{"formula": "OH-terminated amorphous SiO2 (4.1 OH nm⁻²)", "case": "etch step (*O)2Si(OH)2 + H2O(g) + H2O(g) → (*O)Si(OH)3 + *OH + H2O(g) (H2O breaking the Si-O back bond, with a second H2O as the proton's relay; once the site has reacted with 1 H2O), at the Si that starts bonded to O at 1.62, O at 1.63, O at 1.63 and O at 1.64 Å, whose 1.63 Å bond breaks, 1.45 nm² cell", "xc": "r²SCAN+rVV10", "remark": "not checked against measurements; one patch of a glass that a learned potential made; one site of one small amorphous model; the surface is metastable, as it has a lower form", "total binding energy of the two coadsorbed reactants relative to the free molecules and surface (negative if bound) [eV]": -1.42, "energy of the separated products relative to the separated reactants [eV]": -0.44, "reaction energy from separated reactants to separated products at the most favorable site found [eV]": -0.57, "energy of the adsorbed products relative to the separated reactants [eV]": -1.03, "E_des of the gaseous product [eV]": 0.58}